Computed values

HSE06+BSE gives C$_{10}$H$_{12}$As$_{2}$O$_{4}$ (P$\bar{1}$) an E$_{b}$ (lowest direct exciton) of 2.482 eV and a lowest bright exciton energy of 3.956 eV.
mTASK gives VFe (P4/mmm) (remark: doubtful) a near-Fermi-level density of states (DOS, window half-width ≈ 0.2 eV) of 0.729 states/eV per atom, a Fermi-surface average of v$_{F}$ of 4.687 10⁵ m/s, a spin polarisation of the electronic states near the Fermi level of 3.90 % and a highest spin moment of any atom of 2.639 Bohr magnetons. In experiments on VFe (CsCl type, ordered, Pm-3m), the ordered moment is 1.14 μB (for Fe, approximate, derived from sublattice moments of 80% ordered sample).
PET-OMat-S (machine-learned potential) predicts that CaSnS$_{2}$ (P4/nmm) (initialized as orthorhombic Pmn2_1) has a cell volume per atom of 24 Å³ per atom.
DFT (PBEsol) gives HfZrAg (P4/nmm) a bulk modulus of 118 GPa.
HISS predicts that Cd$_{8}$SeTe$_{7}$ (Pmm2) has an electron effective mass m* of 0.12 m₀.
r2SCAN-L gives Ta$_{4}$Nb$_{3}$W (P4/mmm) ([100] axis strained uniaxially by -0.8%) a near-Fermi-level density of states (DOS, window half-width ≈ 0.2 eV) of 1.291 states/eV per atom.
EV93 gives Pb$_{2}$MgSe$_{3}$ (Immm) (under biaxial strain of +1% in the (001) plane) a theoretical band gap E$_{g}$ of 1.1 eV.
r2SCAN meta-GGA gives tetragonal thallium indium ditelluride an elastic modulus C$_{33}$ of 59.39 GPa, an elastic modulus C$_{44}$ of 13.08 GPa, a Poisson's ratio (Hill) of 0.262, a speed of sound (longitudinal, polycrystalline) of 2.406 km/s, a polycrystalline transverse sound velocity of 1.368 km/s and a Debye temperature derived from elastic moduli of 139.6 K. When TlInTe2 (I4/mcm) is measured, the Debye temperature is 148 K (TlSe type).